Crystal & Symmetry & Case & Method & Result \\
\hline
GdCu4In & F-43m & (111) surface, ending in In over Cu & r2SCAN & WF 4.59 eV \\
Ni0.5Fe0.5TiO3 & #148 & random alloy & HSE06 & calculated E_gap 2.30 eV \\
Cr1.5V1.5Ge & #223 & random alloy & r2SCAN & average sphere-integrated spin moment magnitude per V atom 0.29 μ_B; average sphere-integrated spin moment magnitude per Cr atom 1.19 μ_B \\
monoclinic Ag3PdF7 (110) & #8 & terminated by F over Ag, from the bulk band edges & r2SCAN & electron affinity (EA) 6.73 eV \\